Calculations on an O atom (bonded to 3 In at 2.04 to 2.14 Å) in amorphous In-Ga oxide (In:Ga = 1:1) (defect-free, quenched sample 5) with LAK on r2SCAN geometries (remark: such values missed their lab check; a learned potential made the glass) yield an electric quadrupole coupling constant C_Q of the O-17 nucleus of 6.09 MHz.
With HSE06 on r2SCAN geometries, we obtain for an O atom (bonded to 1 In, 2 Ga and 1 Zn; 2.66 Å from the defect) at an O vacancy holding one H (charge -1; as H on metal; the missing O was bonded to 2 In and 1 Zn; nearest metals In at 1.8 Å, In at 1.9 Å, Zn at 2.2 Å, Ga at 2.8 Å and Ga at 3.0 Å) in amorphous-phase InGaZnO$_4$ (remark: such values missed their lab check; a learned potential made the glass; the structure isn't a minimum in HSE06; it may ionize in a larger cell; metals trap two of the electrons, and in HSE06 such forms are almost never as stable as charge +1; the sign means little, as η is near 1) an electric quadrupole coupling constant C_Q of the O-17 nucleus of -3.70 MHz.
Calculations on an O atom (bonded to 1 In and 2 Ga at 1.84 to 2.21 Å) in amorphous multicomponent oxide with In, Ga and Zn cations in a mole ratio of 3:2:1 (defect-free, quenched sample 6) with LAK on r2SCAN geometries (remark: such values missed their lab check; a learned potential made the glass) yield an electric quadrupole coupling constant C_Q of the O-17 nucleus of -4.75 MHz.
Calculations on an O atom (bonded to 4 Zn; 3.32 Å from the defect) at an O vacancy (charge 0; the missing O was bonded to 1 Ga and 3 Zn; nearest metals Zn at 1.5 Å, Zn at 1.6 Å, Zn at 1.6 Å, Ga at 2.6 Å and Zn at 3.2 Å) in amorphous Ga-Zn oxide (Ga:Zn = 1:5) with LAK on r2SCAN geometries (remark: such values missed their lab check; a learned potential made the glass) yield an electric quadrupole coupling constant C_Q of the O-17 nucleus of 1.82 MHz.